First-principles data

r2SCAN+rVV10 gives the reaction La-O-H* + HfCl4 → La-O-HfCl3* + HCl (next cycle's ligand exchange; following O-H* + LaCp3 → O-La(C5H5)2* + CpH and then O-La(C5H5)2* + H2O → O-La(C5H5)(OH)* + CpH and then O-La(C5H5)(OH)* + H2O → O-La(OH)2* + CpH; the grafted La is bonded to two O and two OH of the surface) on hydroxylated α-cristobalite SiO$_{2}$(101) with 4.9 single silanols per nm² (cell cross-section 1.63 nm² parallel to the surface) (remark: other bonds change too; the reference surface relaxed to a lower form) a transition-state interatomic distance of the H–Cl bond made in the reaction of 1.33 Å, a transition-state interatomic distance of the Hf–O bond made in the reaction of 1.86 Å, a R(O-H) in the transition-state geometry, bond broken of 1.79 Å, a R(Hf-Cl) in the transition-state geometry, bond broken of 2.96 Å and a lower limit of the transition-state imaginary frequency of 90 cm-1.

DFT (r2SCAN) predicts that the 18 non-hydroxyl O atoms (those within 4 Å of the defect) at an O vacancy holding two H (charge +2; as one H on metal and a hydroxyl; the missing O was bonded to 3 Ga; nearest metals Ga at 1.6 Å, Ga at 2.1 Å, Ga at 2.7 Å, Ga at 2.9 Å and In at 3.4 Å) in amorphous InGaZnO4 (cooled at 3 K/ps) (remark: not checked against measurements; a learned potential made the glass; includes a lasting rearrangement of the glass; without the cell's charged background, about 0.2 eV higher per unit of positive charge) has a mean O 1s binding energy shift in the initial-state approximation, relative to the same atoms without the defect of 0.02 eV.

HSE06 + Boltzmann transport with a constant mean free path predicts that Ni$_{2}$CuSb in Fm$\bar{3}$m, #225 (structure optimized with r2SCAN) (remark: the same calculation in r2SCAN missed its lab check; the lattice has imaginary phonons at 295 K in one or more functionals) has an ordinary low-field Hall coefficient R$_{H}$ at 295 K (negative for electrons) of 0.581 ×10⁻¹⁰ m³/C.

hybrid DFT (HSE06) predicts that interstitial oxygen in amorphous indium gallium zinc oxide (In:Ga:Zn = 2:1:3) (at a site where it rests at charge 0 as a peroxide ion, with O bonded to Zn at 1.95 Å, Zn at 1.97 Å, Zn at 2.43 Å, and O bonded to Zn at 1.95 Å, In at 2.22 Å) (remark: a learned potential made the glass; not checked against measurements, and a related check on crystals missed; the RPA puts such levels lower in energy; one site in one model) has a (0/−2) transition level below the conduction band of 0.73 eV.

DFT (r2SCAN) gives a Zn atom (bonded to 4 O; 3.51 Å from the defect) at an O vacancy holding two H (charge +2; as one H on metal and a hydroxyl; the missing O was bonded to 1 In and 3 Zn; nearest metals Zn at 1.9 Å, Zn at 2.0 Å, Zn at 2.4 Å, In at 2.6 Å and Ga at 3.1 Å) in amorphous indium gallium zinc oxide with an atomic ratio of In:Ga:Zn = 1:1:4 (remark: not checked against measurements; a learned potential made the glass; without the cell's charged background, about 0.2 eV higher per unit of positive charge; with the core hole its sign may differ) a Zn 1s BE shift (initial state only) vs. mean Zn BE of the defect-free film of 0.50 eV and a Zn 1s BE shift (initial state only, same atom, defective minus pristine) of -0.07 eV.

r2SCAN molecular dynamics gives one impact of a neutral 15 eV He atom on clean W(100) surface (0° off-normal, 0 K slab, initial line of flight 1.81 and 1.89 Å from two W atoms of the top layer, depth z positive into the slab from the outermost host atom) (remark: one trajectory, not a mean) a potential energy change at 16.3 fs of 7.99 eV, a potential energy change at 19.9 fs of 7.39 eV, a potential energy change at 46.5 fs of 11.92 eV, a potential energy change at 56.4 fs of 11.91 eV, a potential energy change at 124.6 fs of 10.01 eV and a potential energy change at 195.7 fs of 8.40 eV.

PBEsol ΔSCF on r2SCAN+rVV10 geometries gives a surface Ge atom (bonded to Si and 2 Ge; level with the surface's top heavy atom) of bare Si0.5Ge0.5(100), with buckled dimers (p(2×2)) (remark: one random arrangement of the alloy; a 3p hole stands in for the 3d one) an E$_{B}$(Ge 3d5/2) (E$_{vac}$ = 0, calibrated to one experimental line) of 33.48 eV and a Ge 3d5/2 CLS relative to the substrate component of -0.45 eV.

spin-polarized r2SCAN+rVV10 on geometries relaxed without spin predicts that a shorted capacitor of polar (Pca21) Hf0.5Zr0.5O2 (001) between Ti-ended TiN(111) electrodes (8 cation planes thick, ordered alloy, rock-salt TiN strained to fit the film, abrupt single-domain model, polarization counted from cubic fluorite) (remark: the same calculation in HSE06 missed its lab check; the film became distorted at an interface) has an E$_{C}$ − E$_{F}$ at the interface that the polarisation points away from of 0.81 eV, an electron barrier height for polarization directed toward the interface of 0.51 eV, an E$_{F}$ − E$_{V}$ at the interface that the polarisation points away from of 3.77 eV and a hole SBH at the interface on the head side of the polarization vector of 4.07 eV.

HSE06 on r2SCAN geometries predicts that an O atom (bonded to 2 In and 1 Ga; 2.92 Å from the defect) at an O vacancy holding one H (charge -1; as H on metal; the missing O was bonded to 3 In and 1 Ga; nearest metals Ga at 1.3 Å, In at 1.7 Å, In at 2.6 Å, In at 2.6 Å and In at 3.7 Å) in amorphous In-Ga mixed oxide with a molar In-to-Ga ratio of 3:1 (remark: such values missed their lab check; a learned potential made the glass; metals trap two of the electrons, and in HSE06 such forms are almost never as stable as charge +1) has a ¹⁷O QCC (C_Q) of 4.48 MHz.

optB88-vdW//rev-vdW-DF2 gives the reaction 4 Ru(tmm)(CO)3(g) + 95/3 Al(CH3)3(g) + 16/3 H2(g) → Ru4Al13(s) + 56/3 AlH(CH3)2(g) + 8 C2H2(g) + 12 CO(g) + 173/3 CH3(g) (tmm: trimethylenemethane) (remark: this method missed its lab check, putting depositions too far uphill) a reaction energy from total electronic energies of 129.63 eV, a reaction free energy ΔG(T = 200 °C, p$_{i}$ = 1 bar for each gas) of 84.44 eV, a reaction free energy ΔG(T = 300 °C, p$_{i}$ = 1 bar for each gas) of 76.53 eV and a reaction free energy ΔG(T = 400 °C, p$_{i}$ = 1 bar for each gas) of 68.70 eV.

r2SCAN+rVV10 predicts that Sn/1T-ZrS$_{2}$ monolayer with one upper-face S monovacancy (one Sn atom, no substrate) (adsorbed from below) (remark: this method missed its lab check) has a vertical displacement from the sheet midplane, upward positive of -3.16 Å.

DFT (r2SCAN) gives S_As substitutional defect at a 90° Shockley partial with Ga core in gallium arsenide in F$\bar{4}$3m, #216 (Burgers vector 1/6⟨112⟩, line along ⟨110⟩, glide plane (111), core structure: glide set, with the double-period reconstruction, one defect per 16.0 Å of line) (remark: this method missed its lab check in Si; includes the potential of a charged line, which depends on the cell) a defect–dislocation interaction energy at defect charge q = +1, with attraction counted as positive of 0.60 eV.

PBEsol (partly with r2SCAN force constants) + T-matrix and Boltzmann transport gives Cu in an interstitial position in magnesium oxide (q = +1, defect density 1×10²⁰ cm⁻³, RTA at 300 K, without phonon-carrier scattering) (remark: the same calculation in r2SCAN missed its lab check on dopants that give free carriers; the defect's scattering is probably a little low; may not be converged in the phonon mesh; rough, as an atom is too loosely held to be harmonic) a frequency below which phonons carry 50% of the heat of 6.3 THz and a phonon mean-free-path threshold below which 50% of heat conduction occurs of 22 nm.

PBEsol on r2SCAN geometries predicts that substitutional Cu on the N site in diniobium nitride in P$\bar{3}$1m, #162 (lowest of the nonequivalent sites, elemental-reference or zero-vacancy-energy bounds for the rich limits, equilibrium with other compounds disregarded) (remark: not checked against measurements) has an E$_{sol}$(Cu), Nb-rich, μ_Cu = E$_{bulk}$(Cu) of 3.16 eV and an E$_{sol}$(Cu), N-rich, μ_Cu = E$_{bulk}$(Cu) of 6.38 eV.

ωB97M-V/SMD//B3LYP-D4 gives the attack of aqueous OH⁻ on the SiGe cluster model GeH(GeH$_{3}$)(SiH$_{3}$)-GeH$_{3}$ with cleavage of the Ge–Ge bond (microsolvated by 3 additional H2O, c(etchant) = 1 mol/L, direct path without an adduct) (remark: this method missed its lab check; the change with temperature is unreliable; ωB97M-V's barriers for Ge and SiGe are far above those from measured etch rates) a ΔG‡(80 °C, largest rise from reactants or any earlier minimum) of 125.4 kJ/mol and a log10(k$_{Eyring}$/s⁻¹) per bond at 80 °C with 1 mol/L etchant of -5.7.

LC-ωPBE-D3(BJ)/SMD//B3LYP-D4 gives the reaction of the SiGe oxide model cluster GeF$_{3}$-OSiH$_{3}$ with HF and H$_{3}$O⁺ in water that breaks the Ge–O bond (extra explicit H2O: 3, etchant: 1 mol/L, preassociated, mechanism: associative) (remark: this method missed its lab check; no saddle was found, so a constrained structure stands in for it; in ωB97M-V/SMD it lies below a neighboring minimum, so is no barrier from that side) a relative Gibbs energy of TS1 (Ge-F bond forming and H transfer, 25 °C, separated reactants taken as zero) of 34.5 kJ/mol.

HSE06 on r2SCAN geometries predicts that C in Fd-3m (under a constant hydrostatic tension of 2 GPa, in tension along [111], other stresses relaxed, stress and strain counted from the hydrostatic state) (remark: on a coarse k-mesh that may miss the band edges) has a band-gap energy at the highest point of the r2SCAN stress–strain curve of 1.95 eV.

HSE06 on r2SCAN geometries gives a Zn atom (bonded to 4 O at 1.89 to 2.07 Å) in amorphous In-Ga-Zn oxide (In:Ga:Zn = 2:1:1) (defect-free, quenched sample 2) (remark: such values missed their lab check; a learned potential made the glass) a ⁶⁷Zn quadrupole coupling C_Q (eQV_zz/h) of -15.3 MHz.

r2SCAN+rVV10 gives P42/nmc tetragonal ZrO$_{2}$, Ba on 6.25% of cation sites, compensating O vacancies on 3.12% of O sites (ε$_{xx}$ = ε$_{yy}$ = -2% referred to the polar phase's (111) plane, this phase's own lowest-energy orientation, one SQS realization, Zr$_{30}$Ba$_{2}$O$_{62}$) (remark: not checked against measurements; the tetragonal cell is distorted, and is tetragonal only on average) a mean electronic dielectric constant of 4.99.

HISS gives interstitial H near the interface of Al2O3 on As-terminated In0.5Ga0.5As(001) (9.2 Å into the In0.5Ga0.5As from interface 1, the upper As-terminated (001) face of In0.5Ga0.5As against Al2O3, bonded to 1 As + 1 In at charge +1, bonded to 1 Ga at charge -1) (remark: one site in one model; its depth differs with its charge; the same calculation in HSE06 missed its lab check) a U_eff = E(q+1) + E(q−1) − 2E(q) at q = 0 of -0.70 eV.

DFT (PBEsol) predicts that the Σ3 (22-1)/(001)[1-10] asymmetric tilt grain boundary in fcc Ir (remark: the same calculation in r2SCAN missed its lab check) has a grain boundary energy of 1.508 J/m^2.

LAK on r2SCAN geometries gives an O atom (bonded to 3 In and 1 Zn; 3.43 Å from the defect) at interstitial H (charge -1; as a hydroxyl; nearest metals Zn at 2.6 Å, In at 2.8 Å, In at 2.9 Å, In at 3.1 Å and In at 3.1 Å) in amorphous indium gallium zinc oxide with an atomic ratio of In:Ga:Zn = 5:1:3 (remark: such values missed their lab check; a learned potential made the glass; metals trap two of the electrons, and in HSE06 such forms are almost never as stable as charge +1; includes a lasting rearrangement of the glass) a ¹⁷O QCC (C_Q) of -2.14 MHz.

DFT (r2SCAN) gives the bcc Mo(110) / 1 atomic plane of rock-salt TiN(001) / bcc Mo(110) junction (listed from the bottom up, matched at 7:5:7 surface cells, strained by up to 2.6%, each crystal's close-packed rows turned from the last one's by 9° then 9°) (remark: an idealized interface; a layer is distorted or partly rebuilt) a net Bader charge per unit area of the lower Mo of 0.8 e/nm², a total Bader net charge of the TiN divided by cross-sectional area of -1.7 e/nm² and a Bader charge transfer per unit area, top Mo (positive when this Mo donates electrons) of 0.8 e/nm².

rev-vdW-DF2 gives B2* → 2 B* on the Al-terminated (100) surface of RuAl (remark: this method missed its lab check; the saddle has no imaginary mode on a rigid slab; the top lies below the separated reactants or products) an activation energy (E$_{a}$) relative to the adsorbed reactant state of 1.22 eV.

ωB97X-D3(BJ) gives the gas-phase ligand exchange TiI4 + AlCl3 → TiClI3 + AlCl2I an entropy of reaction at 298 K and 1 bar of 26.7 J/(mol K) and a zero-point energy difference (products minus reactants) of 0.0 kJ/mol.

PBEsol on r2SCAN geometries predicts that K_i in amorphous MgSiO$_{3}$ (E$_{F}$ at midgap) (remark: not checked against measurements; a learned potential made the glass) has an energetically favored charge state of 1 e.

LAK on r2SCAN geometries gives a Zn atom (bonded to 3 O; to 4 O without the defect; 3.98 Å from the defect) at interstitial H (charge -1; as H on metal; nearest metals Ga at 1.8 Å, In at 1.8 Å, Zn at 2.5 Å, In at 2.8 Å and Ga at 2.8 Å) in amorphous In-Ga-Zn oxide (In:Ga:Zn = 4:2:3) (remark: such values missed their lab check; a learned potential made the glass; usually not the lowest form at this charge) a ⁶⁷Zn quadrupole coupling C_Q (eQV_zz/h) of 46.8 MHz.

r2SCAN+rVV10 predicts that the TiN/o-HfO$_{2}$/TiN stack in short circuit ((001)-oriented Pca2_1 film, Ti-terminated (111) electrodes) (4 cation layers thick, TiN (NaCl structure) strained to the film's in-plane lattice, single-domain state, abrupt interfaces, polarization zero at cubic fluorite) (remark: not checked against measurements; rough, as the film has no bulk-like middle) has a polarization along the film normal for the mid-film structure at zero electric field, with respect to cubic fluorite of 55.9 μC/cm² and a relative change in out-of-plane lattice spacing from bulk to film center at the same in-plane lattice of 0.0 %.

DFT (PBEsol) predicts that Ru_3 on bare Ge(100)-p(2×2) with tilted (buckled) dimers (minimum-energy geometry found, adsorbate–surface reaction allowed) (remark: the same calculation in r2SCAN+rVV10 missed its lab check; may include a change of the surface itself; an atom lies within the surface; it reacts with the surface, and a lower structure may well be missing) has an energy per atom above the bulk-metal reference of 0.48 eV and a binding energy per atom relative to free atoms (positive = bound) of 7.29 eV.

transition-state theory on HSE06-D3(BJ)//r2SCAN+rVV10 gives ethanethiol adsorbed on amorphous Si$_{3}$N$_{4}$ film surface with NH$_{2}$ and NH site densities of 4.3 and 4.3 nm⁻², respectively (lateral cell area 1.16 nm², under 10 Pa of gas) (remark: not checked against measurements; one patch of a glass that a learned potential made; the slab has a lower form) a log10 θ$_{mol}$,eq (fractional, non-reactive) at 250 °C of -5.7.

transition-state theory on ωB97M(2)//PBE0-D3(BJ) predicts that the gas-phase reaction RuBr3 + SiH4 → RuHBr2 + SiH3Br (remark: not checked against measurements; oxidative addition wasn't searched) has a log10 of the rate per molecule in s⁻¹ at a co-reactant partial pressure of 100 Pa and 200 °C of 1.9, a log10 of the rate per molecule in s⁻¹ at a co-reactant partial pressure of 100 Pa and 300 °C of 2.1 and a log10 of the rate per molecule in s⁻¹ at a co-reactant partial pressure of 100 Pa and 400 °C of 2.2.

harmonic transition-state theory on rev-vdW-DF2 gives the reaction CH2NH2* → CHNH2* + H* on Sc/Si-terminated ScSi(010) (axes c < a < b) (remark: this method missed its lab check on barriers) a log10 of the forward rate constant in s⁻¹ at 200 °C of -1.7, a log10 of the forward rate constant in s⁻¹ at 300 °C of 0.9, a log10 of the forward rate constant in s⁻¹ at 400 °C of 2.7 and a log10(k$_{rev}$/s⁻¹) at 300 °C, per site at unit coverages of 5.9.